compound  space group  lab value  method  remark  formation energy [eV per atom]
AuAlSe₂  I-42d, tetragonal  -  HSE06  doubtful: it includes the strain energy of another functional's geometry  -0.60
Mn3Fe6Co2Ni4  P-1  -  PBEsol  doubtful  0.01
PbGeBr₄  P2/m, monoclinic  -  optB88-vdW  doubtful: it includes the strain energy of another functional's geometry  -1.02
manganese diboride  P6/mmm, hexagonal  formation enthalpy -94.14 kJ/mol (298 K)  optB88-vdW  -  -0.28
ordered Cd₀.₄Hg₀.₆S₀.₄Te₀.₆  Cm, monoclinic  -  MACE-MPA-0 (machine-learned potential)  -  -0.30
TiNiSi₂  Cmcm, orthorhombic  -  HSE06  -  -0.59
Sc4ZrZn5  P4/mmm  -  PBEsol  -  -0.36
ordered LiAl₀.₅Ga₀.₅SeTe  P1, triclinic  -  r2SCAN  doubtful: it includes the strain energy of another functional's geometry  -0.91